Computed values

formula; symmetry; method; result
YGaAl2N4; P-42m; HSE06@PBE; calculated minimum direct band gap 3.790 eV
Ga4PbSi; R3m; DFT-PBEsol; V/N 21 Å³ per atom